At the optB88-vdW//rev-vdW-DF2 level, the reaction MoHCp(CO)3(g) + 5/2 HCHO(g) → Mo(s) + 5/2 C2H2(g) + 11/2 CO(g) + 3 H2(g) (remark: this method missed its lab check, putting depositions too far uphill) shows a ΔE_elec of reaction of 8.84 eV, a free energy of reaction, ΔGr, at 200 °C and a partial pressure of 1 bar for each gas of 2.87 eV, a free energy of reaction, ΔGr, at 300 °C and a partial pressure of 1 bar for each gas of 1.80 eV and a free energy of reaction, ΔGr, at 400 °C and a partial pressure of 1 bar for each gas of 0.73 eV.
According to optB88-vdW//rev-vdW-DF2, RuO4(g) + 4 SiH4(g) → Ru(s) + 4 SiH3OH(g) (remark: this method missed its lab check, putting depositions too far uphill) has a ΔE_elec of reaction of -8.83 eV, a free energy of reaction, ΔGr, at 200 °C and a partial pressure of 1 bar for each gas of -8.17 eV, a free energy of reaction, ΔGr, at 300 °C and a partial pressure of 1 bar for each gas of -8.13 eV and a free energy of reaction, ΔGr, at 400 °C and a partial pressure of 1 bar for each gas of -8.10 eV.